Relaxed structures from a DFT study of interstitial H near the interface of amorphous La2O3 on amorphous SiO2

They can include metastable forms and reference structures, such as a clean host or a free molecule. Learned potentials proposed many of the starting structures, and made any amorphous part.

A periodic cell (HLa36O124Si35, charge -1), relaxed in r2SCAN:
196
Lattice="11 0 0 0 11 0 0 0 26.0342" pbc="T T T"
Si 1.359 3.88 0.099
La 4.905 10.432 0.054
O 5.712 8.071 0.26
O 0.965 8.167 0.251
La 1.321 0.829 0.44
O 7.405 10.798 0.55
O 9.963 0.419 0.808
La 8.703 2.965 0.788
O 0.118 3.247 0.923
O 2.732 3.339 0.851
La 10.308 6.455 0.913
O 3.009 10.419 1.054
La 2.792 7.032 1.392
O 6.104 3.27 1.528
O 8.774 4.971 2.192
O 5.371 10.558 2.409
La 7.226 8.975 2.476
O 0.88 6.121 2.596
O 9.511 8.297 2.56
O 8.582 2.021 2.849
La 6.451 5.314 2.797
O 1.253 0.861 2.88
O 4.087 5.717 2.909
La 10.028 0.024 3.301
La 2.694 3.808 3.345
La 6.33 1.527 3.446
O 2.706 8.296 3.398
La 3.116 10.631 3.484
O 4.022 2.145 4.035
O 6.373 7.477 4.027
La 9.604 3.89 4.235
La 0.167 7.564 4.253
O 7.861 10.266 4.342
O 6.937 4.023 4.541
O 0.961 3.613 4.887
La 3.983 7.138 4.965
O 0.261 9.821 4.964
O 10.059 1.631 5.051
O 3.544 4.887 5.569
O 9.979 5.789 5.618
O 6.261 1.413 5.773
La 1.163 1.469 5.866
O 2.952 10.675 5.96
O 1.794 7.34 6.116
La 7.376 8.551 6.09
La 5.31 3.496 6.219
La 8.416 1.021 6.52
La 1.409 5.085 6.792
O 5.201 8.203 6.832
La 1.287 9.411 7.118
O 8.672 3.125 7.568
O 7.332 10.293 7.638
O 10.55 0.172 7.732
La 4.822 10.59 7.688
O 1.397 2.765 7.763
La 8.767 5.616 7.781
O 8.86 7.942 7.791
O 6.241 4.984 8.011
O 4.954 2.053 8.281
O 10.869 5.245 8.606
O 2.74 10.119 8.683
O 2.876 5.343 8.803
La 4.772 6.822 9.03
La 9.283 9.818 9.188
La 10.464 2.823 9.271
La 6.929 3.008 9.292
La 3.081 2.901 9.434
O 5.146 9.181 9.762
O 8.676 1.362 10.016
O 8.534 4.533 10.14
La 1.164 6.08 10.446
O 0.153 8.656 10.461
O 1.068 3.68 10.714
O 3.162 7.325 10.926
La 2.795 9.849 10.915
O 2.54 1.242 11.007
O 6.126 6.621 11.033
O 8.474 9.821 11.44
O 6.38 2.49 11.577
O 4.014 3.813 11.553
La 6.342 8.883 11.652
La 7.922 5.41 12.13
La 8.303 1.141 12.228
O 4.918 10.655 12.378
Si 5.243 3.241 12.454
La 1.856 2.633 12.63
O 10.64 6.327 12.613
O 10.639 1.654 12.726
La 10.325 8.799 12.658
La 4.159 6.269 12.794
O 1.919 5.136 12.997
O 1.455 9.974 13.038
O 5.859 4.528 13.203
O 8.542 3.419 13.259
O 4.53 2.111 13.46
O 8.288 7.582 13.451
Si 4.763 0.498 13.724
Si 0.557 5.599 13.735
O 5.781 7.737 13.836
O 9.668 10.672 14.042
Si 10.558 0.983 14.221
O 2.943 7.954 14.152
O 10.808 4.281 14.339
Si 1.962 10.453 14.489
O 6.161 0.385 14.604
Si 9.385 3.525 14.613
Si 7.18 7.775 14.62
O 3.498 10.993 14.587
O 1.101 0.873 14.751
O 0.939 6.511 15.044
O 9.773 2.061 15.184
O 3.604 5.805 15.333
Si 2.457 7.059 15.347
O 7.381 9.19 15.41
H 1.605 9.631 15.646
O 8.506 4.305 15.729
O 7.335 6.656 15.799
Si 6.722 10.562 15.898
O 5.858 4.551 16.284
Si 7.362 5.188 16.438
Si 4.396 5.149 16.591
O 7.825 0.437 16.695
O 2.442 7.549 16.912
O 5.49 10.299 16.927
O 3.351 4.036 17.106
O 1 2.854 17.681
O 4.594 6.303 17.722
Si 8.324 1.181 18.023
O 7.761 5.224 18.028
O 9.937 1.315 18.08
O 7.645 2.643 18.173
Si 2.454 3.314 18.209
Si 3.454 7.376 18.16
Si 5.292 9.836 18.457
O 3.312 2.016 18.611
O 4.091 8.788 18.559
Si 10.822 2.498 18.737
Si 8.242 3.962 18.916
O 9.857 3.784 18.991
O 6.676 9.156 19.003
O 4.918 0.103 19.405
O 7.907 0.401 19.372
O 2.083 4.28 19.464
O 2.743 6.804 19.489
Si 3.798 1.155 19.873
Si 7.705 9.936 19.983
O 0.491 2.05 20.151
O 9.151 9.236 20.19
O 7.681 4.071 20.428
Si 2.575 5.491 20.407
O 2.523 0.362 20.478
O 4.39 2.214 20.957
O 3.963 4.923 21.037
Si 1.158 0.951 21.141
O 0.415 8.209 21.137
Si 10.316 9.376 21.324
O 0.059 10.795 21.288
O 6.943 10.091 21.393
O 1.554 5.917 21.606
Si 4.412 3.584 21.822
Si 7.478 3.811 22
O 2.962 8.02 22.144
Si 1.42 7.451 22.161
O 5.898 3.836 22.366
O 1.621 1.597 22.547
O 8.051 2.362 22.481
O 9.571 9.269 22.74
O 8.153 5.002 22.841
Si 6.357 10.068 22.863
O 4.802 9.66 23
O 3.478 3.403 23.138
Si 3.931 8.34 23.385
O 6.403 0.536 23.537
O 0.905 7.73 23.666
Si 2.474 2.246 23.763
O 4.969 7.177 23.791
O 7.194 9.017 23.763
Si 7.578 1.633 23.865
Si 8.768 8.661 23.971
O 8.986 7.089 24.124
Si 8.304 5.625 24.325
O 8.817 0.82 24.541
O 1.373 3.006 24.696
O 3.083 8.671 24.741
O 0.987 10.314 24.675
O 3.412 1.383 24.758
O 6.997 2.679 24.914
Si 1.376 8.799 24.872
O 6.851 5.881 25.044
O 9.226 4.835 25.332
Si 5.519 6.803 25.301
O 9.22 9.299 25.379
La 4.872 3.49 25.714
Si 8.844 10.818 25.869
O 1.349 5.457 25.962
O 4.49 5.774 25.988

A periodic cell (HLa36O124Si35, charge -1), relaxed in r2SCAN:
196
Lattice="11 0 0 0 11 0 0 0 26.0342" pbc="T T T"
Si 1.35 3.888 0.067
La 4.875 10.437 0.095
O 5.698 8.081 0.258
O 0.938 8.188 0.336
La 1.31 0.862 0.483
O 7.383 10.828 0.564
O 9.947 0.424 0.816
La 8.693 2.982 0.779
O 2.713 3.343 0.836
O 0.098 3.286 0.896
La 10.308 6.434 0.904
O 2.984 10.443 1.104
La 2.802 7.009 1.394
O 6.109 3.258 1.527
O 8.771 4.966 2.184
O 5.361 10.542 2.439
O 9.496 8.25 2.54
La 7.234 8.965 2.465
O 0.899 6.084 2.577
O 8.592 2.038 2.844
La 6.456 5.305 2.799
O 1.266 0.933 2.911
O 4.091 5.69 2.913
La 10.034 0.042 3.305
La 6.342 1.51 3.45
La 2.695 3.779 3.351
O 2.746 8.278 3.385
La 3.095 10.627 3.511
O 4.048 2.133 4.031
O 6.389 7.466 4.015
La 9.603 3.89 4.242
La 0.178 7.549 4.209
O 7.89 10.261 4.331
O 6.96 4.038 4.557
O 0.963 3.625 4.899
O 0.33 9.812 4.876
La 4.014 7.115 4.955
O 10.063 1.628 5.055
O 3.57 4.869 5.586
O 9.985 5.803 5.611
O 6.304 1.417 5.774
La 1.173 1.477 5.888
O 1.809 7.318 6.044
O 2.95 10.728 6.007
La 7.424 8.549 6.078
La 5.349 3.494 6.235
La 8.448 1.027 6.548
La 1.422 5.107 6.779
O 5.257 8.194 6.822
La 1.286 9.364 7.073
O 8.725 3.14 7.564
O 7.348 10.29 7.628
O 10.627 0.151 7.69
La 4.857 10.564 7.679
O 1.461 2.8 7.777
La 8.782 5.621 7.782
O 8.901 7.951 7.789
O 6.25 4.963 8.052
O 5.003 2.032 8.302
O 10.901 5.291 8.608
O 2.838 9.723 8.618
O 2.891 5.453 8.814
La 4.806 6.868 9.042
La 9.329 9.826 9.207
La 10.541 2.867 9.282
La 7.005 2.958 9.313
La 3.165 3.014 9.411
O 5.232 9.202 9.783
O 8.814 1.369 9.992
O 8.585 4.544 10.117
La 1.162 6.162 10.444
O 0.118 8.63 10.492
O 1.142 3.763 10.731
O 2.636 1.252 10.862
La 2.875 9.874 10.862
O 6.142 6.624 11.092
O 3.233 7.304 11.062
O 8.507 9.838 11.434
O 4.169 3.863 11.543
O 6.517 2.466 11.61
La 6.384 8.909 11.688
La 8.04 5.425 12.109
La 8.559 1.168 12.301
Si 5.377 3.232 12.448
O 4.862 10.612 12.404
La 1.955 2.62 12.606
O 10.663 6.319 12.644
O 10.97 1.401 12.698
La 10.317 8.864 12.722
La 4.246 6.15 12.765
O 1.733 9.547 12.998
O 8.856 3.485 13.173
O 5.991 4.509 13.224
O 1.955 5.125 13.168
O 4.594 2.135 13.419
O 8.201 7.632 13.389
Si 4.729 0.521 13.707
Si 0.577 5.665 13.814
O 5.681 7.75 13.888
O 9.625 10.803 13.932
Si 10.849 0.922 14.341
O 3.335 0.186 14.469
Si 2.125 10.077 14.465
O 6.094 0.367 14.618
Si 7.128 7.776 14.6
H 1.071 1.895 14.67
Si 9.458 3.532 14.663
O 10.774 4.516 14.65
O 0.975 6.847 14.922
O 9.821 2.036 15.142
O 0.799 10.716 15.122
O 2.706 8.808 15.321
O 3.558 6.275 15.417
O 7.364 9.178 15.399
O 8.312 4.154 15.659
O 7.378 6.624 15.726
Si 2.288 7.319 15.73
Si 6.695 10.546 15.888
O 5.689 4.713 16.22
Si 7.271 5.157 16.365
Si 4.275 5.37 16.607
O 7.79 0.416 16.701
O 5.447 10.252 16.884
O 3.152 4.266 16.983
O 2.124 7.305 17.348
O 0.985 2.874 17.736
O 4.512 6.382 17.855
Si 8.292 1.168 18.024
O 7.655 5.188 17.96
O 9.902 1.339 18.105
O 7.584 2.617 18.172
Si 2.393 3.512 18.189
Si 3.364 7.404 18.399
Si 5.203 9.875 18.425
O 3.946 8.886 18.532
O 3.409 2.352 18.662
Si 10.77 2.541 18.756
O 9.788 3.826 18.935
Si 8.167 3.958 18.879
O 6.556 9.176 19.03
O 4.849 0.212 19.273
O 7.873 0.381 19.369
O 1.968 4.523 19.396
Si 3.778 1.281 19.807
O 2.886 6.922 19.841
Si 7.614 9.937 20.002
O 0.389 2.15 20.214
O 9.054 9.22 20.235
O 2.446 0.501 20.293
O 7.628 4.073 20.401
Si 2.52 5.52 20.539
O 4.415 2.14 21.03
Si 1.117 0.991 21.093
O 3.856 4.802 21.093
O 0.32 8.191 21.212
O 0.055 10.79 21.191
Si 10.256 9.403 21.331
O 6.829 10.128 21.395
O 1.5 5.926 21.742
Si 4.406 3.515 21.88
Si 7.463 3.816 21.981
O 2.854 8.1 22.241
Si 1.336 7.477 22.259
O 5.889 3.855 22.375
O 1.645 1.539 22.524
O 8.029 2.363 22.464
O 8.159 5.006 22.804
O 9.538 9.401 22.766
Si 6.298 10.095 22.887
O 4.744 9.695 23.077
O 3.507 3.32 23.213
Si 3.865 8.377 23.454
O 6.376 0.561 23.56
O 7.157 9.031 23.747
Si 2.458 2.174 23.783
O 4.899 7.195 23.809
O 0.823 7.76 23.761
Si 7.564 1.652 23.864
O 8.979 7.125 24.025
Si 8.738 8.701 23.956
Si 8.305 5.663 24.275
O 8.797 0.839 24.552
O 1.354 2.967 24.685
O 0.945 10.335 24.739
O 3.369 1.307 24.797
O 3.037 8.679 24.828
O 6.995 2.717 24.9
O 6.854 5.937 24.983
Si 1.329 8.823 24.955
O 9.212 4.88 25.303
Si 5.512 6.816 25.294
O 9.168 9.304 25.388
La 4.864 3.478 25.727
O 1.361 5.462 25.905
Si 8.821 10.833 25.878
O 4.525 5.76 26.004

A periodic cell (HLa36O124Si35, charge -1), relaxed in r2SCAN:
196
Lattice="11 0 0 0 11 0 0 0 26.0342" pbc="T T T"
O 4.513 5.761 0.025
La 4.864 10.443 0.041
Si 1.356 3.877 0.063
O 5.697 8.076 0.311
O 0.912 8.169 0.331
La 1.318 0.848 0.452
O 7.384 10.824 0.566
La 8.684 2.963 0.731
O 9.945 0.428 0.801
O 2.721 3.347 0.841
O 0.096 3.288 0.899
La 10.301 6.411 0.858
O 2.988 10.412 1.095
La 2.779 7.03 1.378
O 6.065 3.259 1.499
O 8.753 4.975 2.145
La 7.226 8.983 2.445
O 5.362 10.565 2.435
O 0.865 6.085 2.575
O 9.501 8.311 2.575
La 6.424 5.312 2.729
O 8.58 2.041 2.826
O 1.28 0.925 2.93
O 4.074 5.726 2.932
La 10.033 0.036 3.272
La 2.698 3.812 3.305
La 6.327 1.545 3.401
O 2.682 8.282 3.394
La 3.118 10.609 3.477
O 6.374 7.488 4.009
O 4.038 2.196 4.091
La 9.616 3.911 4.17
La 0.182 7.576 4.196
O 7.897 10.275 4.356
O 6.93 4.046 4.506
O 0.977 3.649 4.862
O 0.313 9.849 4.912
O 10.089 1.656 5.017
La 4.003 7.14 4.952
O 3.565 4.916 5.604
O 9.989 5.786 5.609
O 6.294 1.42 5.753
La 1.21 1.495 5.778
O 2.999 10.681 5.972
O 1.798 7.347 6.09
La 7.406 8.539 6.051
La 5.322 3.482 6.172
La 8.443 1.002 6.456
La 1.428 5.11 6.754
O 5.249 8.185 6.845
La 1.306 9.424 7.064
O 8.727 3.102 7.566
O 7.367 10.298 7.634
O 10.586 0.172 7.713
O 1.489 2.773 7.722
La 4.852 10.567 7.671
La 8.803 5.609 7.755
O 8.878 7.93 7.77
O 6.272 4.963 8.041
O 5.005 2.029 8.292
O 10.913 5.235 8.602
O 2.784 9.985 8.669
O 2.906 5.401 8.845
La 4.84 6.8 9.032
La 10.555 2.807 9.192
La 9.304 9.814 9.153
La 7.008 2.971 9.258
La 3.155 2.949 9.391
O 5.173 9.146 9.784
O 8.852 1.36 10.034
O 8.58 4.531 10.122
La 1.178 6.088 10.443
O 0.127 8.554 10.489
O 1.143 3.677 10.742
O 2.645 1.238 10.947
La 2.881 9.838 10.891
O 6.154 6.584 11.081
O 3.207 7.29 11.114
O 8.512 9.826 11.407
O 4.161 3.831 11.531
O 6.522 2.439 11.567
La 6.386 8.861 11.669
La 8.049 5.365 12.12
La 8.501 1.145 12.237
Si 5.386 3.206 12.416
O 4.896 10.583 12.417
La 1.996 2.604 12.608
La 10.305 8.761 12.645
O 10.685 6.276 12.655
La 4.252 6.125 12.794
O 0.005 1.453 12.98
O 1.582 9.7 13.068
O 8.864 3.378 13.213
O 6.012 4.479 13.186
O 1.967 5.08 13.202
O 8.199 7.615 13.348
O 4.631 2.114 13.403
Si 4.777 0.504 13.716
Si 0.595 5.645 13.847
O 5.695 7.733 13.856
O 9.514 10.686 14.009
Si 10.607 0.79 14.422
O 3.362 0.216 14.459
Si 2.076 10.215 14.508
O 6.136 0.354 14.625
Si 7.14 7.759 14.582
Si 9.468 3.501 14.698
O 10.773 4.494 14.664
O 0.977 6.843 14.934
O 0.894 0.128 15.185
O 9.951 2.049 15.267
O 3.567 6.407 15.404
O 2.52 8.919 15.383
O 7.362 9.151 15.39
O 8.284 4.103 15.645
O 7.415 6.58 15.667
Si 2.258 7.383 15.772
Si 6.725 10.529 15.919
O 5.648 4.749 16.148
Si 7.241 5.13 16.341
Si 4.239 5.414 16.577
O 7.858 0.38 16.704
O 3.063 4.347 16.865
O 5.479 10.266 16.903
O 2.137 7.334 17.384
O 1.032 2.848 17.731
O 7.621 5.149 17.926
O 4.51 6.368 17.853
H 3.153 0.545 18.141
Si 8.333 1.132 18.054
O 9.941 1.324 18.117
O 7.609 2.577 18.17
Si 2.392 3.615 18.168
Si 3.397 7.414 18.435
O 4.001 8.879 18.528
Si 5.242 9.899 18.467
Si 10.807 2.545 18.751
O 3.512 2.69 18.792
O 9.808 3.833 18.843
Si 8.188 3.936 18.847
O 6.613 9.132 18.986
O 1.84 4.709 19.258
O 5.021 0.17 19.423
O 7.93 0.34 19.392
Si 3.638 1.137 19.46
O 2.964 6.935 19.891
Si 7.63 9.886 19.993
O 0.377 2.21 20.238
O 9.07 9.169 20.236
O 2.354 0.456 20.3
O 7.699 4.084 20.377
Si 2.475 5.518 20.502
O 4.253 1.96 20.944
Si 1.088 1.003 21.091
O 3.715 4.668 21.056
O 0.375 8.271 21.209
O 10.939 10.868 21.222
Si 10.252 9.428 21.331
O 6.854 10.026 21.402
Si 4.324 3.325 21.73
O 1.457 5.95 21.708
Si 7.405 3.795 21.93
O 5.821 3.741 22.206
Si 1.343 7.49 22.242
O 2.875 8.073 22.271
O 8.039 2.379 22.458
O 1.569 1.514 22.564
O 8.006 5.009 22.813
O 9.53 9.348 22.771
Si 6.297 10.073 22.877
O 4.748 9.679 23.139
O 3.543 3.223 23.187
O 6.384 0.55 23.529
Si 3.873 8.352 23.482
Si 7.557 1.651 23.831
Si 2.455 2.136 23.76
O 0.816 7.749 23.754
O 7.146 9.033 23.79
O 4.915 7.179 23.859
Si 8.723 8.679 23.963
O 8.94 7.098 24.069
Si 8.257 5.631 24.276
O 8.785 0.849 24.553
O 1.381 2.962 24.696
O 3.339 1.269 24.822
O 0.943 10.317 24.754
O 6.971 2.702 24.881
O 3.03 8.645 24.855
Si 1.318 8.801 24.946
O 6.845 5.904 25.077
O 9.205 4.832 25.262
Si 5.51 6.809 25.347
O 9.17 9.296 25.391
La 4.842 3.486 25.632
O 1.358 5.456 25.916
Si 8.818 10.828 25.863

A periodic cell (HLa36O124Si35, charge +1), relaxed in r2SCAN:
196
Lattice="11 0 0 0 11 0 0 0 26.0342" pbc="T T T"
O 4.551 5.785 0.012
La 4.948 10.45 0.038
Si 1.383 3.88 0.062
O 5.734 8.093 0.274
O 0.953 8.192 0.287
La 1.358 0.834 0.442
O 7.435 10.798 0.562
O 9.988 0.439 0.804
La 8.747 2.962 0.783
O 2.757 3.343 0.819
O 0.143 3.275 0.914
La 10.352 6.429 0.85
O 3.051 10.398 1.072
La 2.839 7.108 1.357
O 6.075 3.305 1.544
O 8.826 4.946 2.191
O 5.405 10.615 2.431
O 0.966 6.146 2.539
O 9.5 8.276 2.517
La 7.258 9.015 2.514
La 6.487 5.385 2.731
O 1.284 0.846 2.882
O 8.566 2.003 2.884
O 4.138 5.779 2.926
La 10.072 0.023 3.269
La 2.722 3.93 3.263
La 6.288 1.639 3.398
O 2.799 8.322 3.38
La 3.176 10.6 3.436
O 3.858 2.149 4.134
O 6.409 7.502 4.064
La 9.588 3.882 4.235
La 0.14 7.531 4.174
O 6.878 4.061 4.476
O 7.982 10.187 4.457
O 0.966 3.751 4.768
O 0.331 9.786 4.869
O 10.204 1.627 5.042
La 4.022 7.147 4.966
La 1.419 1.564 5.575
O 3.547 4.944 5.601
O 9.926 5.798 5.63
O 6.342 1.457 5.713
O 1.754 7.334 6.006
La 7.454 8.461 6.127
O 2.993 10.707 6.138
La 5.321 3.507 6.197
La 8.46 0.914 6.379
La 1.379 5.134 6.713
O 5.3 8.182 6.92
La 1.26 9.405 7.009
O 1.595 2.753 7.578
O 8.757 2.988 7.59
O 7.337 10.296 7.662
La 4.875 10.532 7.743
La 8.738 5.546 7.818
O 10.586 0.145 7.885
O 8.88 7.896 7.922
O 6.301 4.771 7.975
O 5.015 1.944 8.297
O 10.871 5.126 8.582
O 2.878 9.008 8.598
O 2.844 5.416 8.873
La 10.637 2.549 8.989
La 4.538 7.094 9.055
La 7.025 2.877 9.263
La 3.196 2.981 9.28
La 9.224 9.824 9.272
O 5.101 9.451 9.994
O 8.92 1.33 10.114
O 8.402 4.588 10.136
La 1.09 5.93 10.415
O 1.112 3.581 10.631
O 2.504 1.114 10.681
O 0.141 8.865 10.677
La 2.473 9.714 10.735
O 6.013 6.77 11.121
O 3.081 7.31 11.16
O 4.138 3.705 11.473
O 6.427 2.178 11.619
O 8.409 9.833 11.576
La 6.231 8.967 11.816
La 7.982 5.455 12.099
La 8.569 1.216 12.295
La 1.934 2.502 12.437
Si 5.347 3.096 12.378
O 10.622 6.298 12.589
La 4.23 6.058 12.708
La 10.246 8.831 12.822
O 1.89 5.011 13.032
O 5.987 4.385 13.096
O 4.263 10.302 13.133
O 0.008 1.551 13.212
O 8.843 3.497 13.199
O 1.594 9.912 13.164
O 4.489 2.084 13.421
O 8.198 7.558 13.496
Si 0.576 5.644 13.729
O 5.653 7.626 13.901
Si 4.634 0.634 14.103
Si 2.845 9.991 14.12
O 9.509 10.758 14.129
Si 10.505 0.917 14.632
O 6.116 0.497 14.726
Si 9.427 3.645 14.688
O 10.786 4.563 14.659
O 1.07 6.892 14.733
Si 7.074 7.745 14.653
O 3.283 0.35 14.987
O 3.034 8.652 14.99
O 3.558 6.112 15.33
O 7.275 9.231 15.294
O 9.737 2.194 15.352
O 0.631 0.339 15.648
O 8.304 4.354 15.617
Si 2.402 7.281 15.561
O 7.256 6.738 15.911
Si 6.735 10.571 15.952
O 5.705 4.659 16.224
H 0.891 0.913 16.377
Si 7.24 5.223 16.44
Si 4.267 5.28 16.576
O 7.888 0.365 16.74
O 5.486 10.298 16.939
O 3.154 4.17 16.951
O 2.186 7.433 17.155
O 1.018 2.75 17.738
O 4.467 6.34 17.783
O 7.651 5.179 18.016
Si 8.329 1.147 18.079
O 9.939 1.291 18.185
O 7.636 2.606 18.157
Si 2.426 3.423 18.183
Si 3.351 7.405 18.305
O 3.99 8.851 18.51
Si 5.237 9.854 18.473
O 3.457 2.276 18.637
Si 10.797 2.519 18.802
O 9.828 3.818 18.914
Si 8.201 3.941 18.899
O 6.598 9.148 19.038
O 4.87 0.158 19.355
O 7.853 0.379 19.406
O 1.981 4.443 19.367
O 2.778 6.889 19.7
Si 3.795 1.249 19.838
Si 7.652 9.911 20.017
O 9.107 9.222 20.206
O 2.447 0.486 20.302
O 0.416 2.168 20.26
O 7.675 4.035 20.419
Si 2.511 5.499 20.474
O 4.405 2.157 21.034
O 3.873 4.829 21.036
Si 1.132 0.986 21.123
O 0.392 8.212 21.166
O 0.054 10.804 21.222
Si 10.296 9.389 21.319
O 6.88 10.069 21.417
O 1.502 5.907 21.683
Si 4.406 3.55 21.858
Si 7.471 3.808 21.999
Si 1.382 7.458 22.21
O 2.926 8.022 22.207
O 5.89 3.87 22.368
O 1.682 1.528 22.54
O 8.025 2.355 22.486
O 9.562 9.321 22.744
O 8.158 5.003 22.824
Si 6.341 10.053 22.904
O 4.785 9.655 23.083
O 3.499 3.37 23.191
Si 3.911 8.326 23.438
O 6.407 0.521 23.579
O 0.859 7.752 23.709
Si 2.493 2.192 23.776
O 4.957 7.163 23.822
O 7.198 9.001 23.782
Si 7.583 1.627 23.879
Si 8.782 8.668 23.969
O 9.016 7.092 24.103
Si 8.323 5.631 24.303
O 8.834 0.827 24.546
O 1.375 2.951 24.691
O 1.005 10.333 24.697
O 3.429 1.34 24.782
O 3.066 8.639 24.799
O 7.014 2.675 24.936
Si 1.362 8.812 24.901
O 6.882 5.902 25.043
O 9.238 4.825 25.309
Si 5.552 6.817 25.32
O 9.245 9.303 25.376
La 4.891 3.513 25.676
O 1.388 5.454 25.899
Si 8.87 10.819 25.867

A periodic cell (HLa36O124Si35, net moment 1 μB), relaxed in r2SCAN:
196
Lattice="11 0 0 0 11 0 0 0 26.0342" pbc="T T T"
Si 1.348 3.892 0.059
La 4.888 10.443 0.062
O 5.708 8.091 0.257
O 0.926 8.197 0.335
La 1.325 0.863 0.469
O 7.395 10.832 0.568
O 9.959 0.432 0.803
La 8.699 2.985 0.758
O 2.717 3.348 0.821
O 0.101 3.294 0.904
La 10.309 6.441 0.889
O 3.002 10.439 1.088
La 2.795 7.027 1.375
O 6.086 3.266 1.525
O 8.765 4.979 2.168
O 5.373 10.553 2.432
La 7.24 8.978 2.458
O 0.889 6.091 2.575
O 9.512 8.296 2.564
O 8.589 2.038 2.835
La 6.451 5.313 2.783
O 1.284 0.923 2.924
O 4.092 5.725 2.913
La 10.042 0.034 3.276
La 2.711 3.816 3.31
La 6.339 1.532 3.418
O 2.702 8.284 3.385
La 3.126 10.609 3.48
O 6.39 7.484 4.019
O 4.045 2.187 4.08
La 9.631 3.903 4.194
La 0.197 7.57 4.206
O 7.904 10.269 4.35
O 6.952 4.034 4.542
O 0.989 3.646 4.861
O 0.319 9.843 4.909
O 10.102 1.648 5.024
La 4.009 7.14 4.952
O 3.576 4.911 5.589
O 10.004 5.784 5.616
O 6.293 1.404 5.76
La 1.226 1.489 5.776
O 3.002 10.675 5.97
O 1.809 7.343 6.085
La 7.415 8.53 6.066
La 5.322 3.469 6.187
La 8.449 0.994 6.458
La 1.436 5.105 6.755
O 5.258 8.171 6.845
La 1.304 9.419 7.064
O 8.73 3.089 7.57
O 7.375 10.291 7.64
O 10.588 0.174 7.724
O 1.502 2.765 7.715
La 4.856 10.554 7.674
La 8.803 5.596 7.761
O 8.883 7.919 7.786
O 6.267 4.945 8.049
O 5.008 2.013 8.297
O 10.913 5.217 8.597
O 2.789 9.959 8.659
O 2.904 5.387 8.841
La 4.838 6.786 9.026
La 10.563 2.778 9.175
La 9.303 9.811 9.162
La 7.011 2.954 9.264
La 3.159 2.934 9.388
O 5.177 9.122 9.779
O 8.857 1.347 10.042
O 8.571 4.524 10.127
La 1.17 6.067 10.435
O 0.146 8.571 10.507
O 1.136 3.665 10.735
O 2.618 1.22 10.933
La 2.836 9.81 10.88
O 6.134 6.568 11.1
O 3.195 7.274 11.112
O 8.501 9.814 11.417
O 4.156 3.814 11.534
O 6.519 2.422 11.578
La 6.365 8.852 11.668
La 8.037 5.346 12.12
La 8.502 1.133 12.241
Si 5.377 3.187 12.423
O 4.833 10.547 12.406
La 1.982 2.59 12.588
O 10.652 6.248 12.637
La 10.292 8.748 12.648
La 4.246 6.108 12.777
O 10.996 1.443 13.003
O 1.566 9.695 13.079
O 8.839 3.361 13.244
O 5.995 4.455 13.206
O 1.947 5.067 13.195
O 8.185 7.6 13.347
O 4.612 2.087 13.397
Si 4.748 0.477 13.697
Si 0.568 5.625 13.826
O 5.679 7.716 13.885
O 9.506 10.674 14.036
Si 10.6 0.777 14.442
O 3.36 0.194 14.494
Si 2.065 10.202 14.514
O 6.131 0.308 14.576
Si 7.135 7.741 14.583
Si 9.46 3.486 14.719
O 10.76 4.486 14.674
O 0.943 6.843 14.901
O 0.891 0.115 15.21
O 9.953 2.039 15.296
O 3.52 6.358 15.414
O 2.511 8.9 15.389
O 7.37 9.128 15.407
O 8.29 4.086 15.693
O 7.429 6.572 15.677
Si 2.22 7.362 15.745
Si 6.715 10.511 15.879
O 5.648 4.762 16.178
Si 7.248 5.131 16.357
H 5.107 2.082 16.495
Si 4.237 5.418 16.59
O 7.811 0.397 16.681
O 3.114 4.303 16.95
O 5.457 10.237 16.864
O 2.076 7.309 17.362
O 0.966 2.892 17.725
O 4.481 6.409 17.848
Si 8.281 1.153 18.024
O 7.604 5.168 17.954
O 9.891 1.331 18.12
O 7.566 2.599 18.164
Si 2.37 3.548 18.174
Si 3.331 7.427 18.401
Si 5.181 9.885 18.41
O 3.906 8.914 18.498
O 3.393 2.397 18.653
Si 10.753 2.55 18.752
O 9.76 3.829 18.912
Si 8.138 3.946 18.874
O 6.516 9.171 19.037
O 4.826 0.238 19.228
O 7.845 0.362 19.355
O 1.944 4.567 19.371
Si 3.761 1.306 19.784
O 2.879 6.949 19.85
Si 7.587 9.925 20.003
O 0.379 2.176 20.21
O 9.03 9.215 20.237
O 2.428 0.524 20.265
O 7.606 4.064 20.395
Si 2.505 5.539 20.534
O 4.406 2.147 21.015
Si 1.101 1.004 21.079
O 3.835 4.803 21.075
O 0.315 8.208 21.207
O 0.035 10.805 21.165
Si 10.243 9.413 21.321
O 6.803 10.132 21.394
O 1.486 5.938 21.739
Si 4.39 3.521 21.866
Si 7.445 3.816 21.978
O 2.847 8.105 22.248
Si 1.325 7.489 22.256
O 5.87 3.861 22.375
O 1.633 1.537 22.514
O 8.011 2.362 22.459
O 8.146 5.004 22.799
O 9.533 9.413 22.762
Si 6.288 10.095 22.892
O 4.735 9.697 23.103
O 3.489 3.326 23.199
Si 3.857 8.371 23.461
O 6.37 0.559 23.572
O 7.155 9.033 23.746
Si 2.445 2.177 23.77
O 4.897 7.193 23.813
O 0.808 7.769 23.759
Si 7.559 1.652 23.86
Si 8.737 8.704 23.949
O 8.975 7.128 24.018
Si 8.302 5.664 24.267
O 8.796 0.844 24.547
O 1.343 2.967 24.681
O 0.951 10.343 24.738
O 3.361 1.314 24.786
O 3.029 8.665 24.838
O 6.996 2.718 24.901
O 6.854 5.934 24.988
Si 1.321 8.827 24.951
O 9.216 4.883 25.294
Si 5.518 6.822 25.297
O 9.17 9.305 25.383
La 4.864 3.493 25.693
O 1.359 5.467 25.906
Si 8.829 10.836 25.869
O 4.531 5.771 26.018
